[r2SCAN] RuHo₂B₆ [Pbam]: unscreened plasma energy of the conduction electrons = 1.71 eV, unscreened plasma energy (minimum over polarisation directions) = 1.29 eV, position of the lowest plasmon resonance = 20.20 eV, αs (opaque sample) = 54 %, fraction of daylight transmitted by a 10-nm-thick film = 23 %, hyperbolic bandwidth = 0.00 eV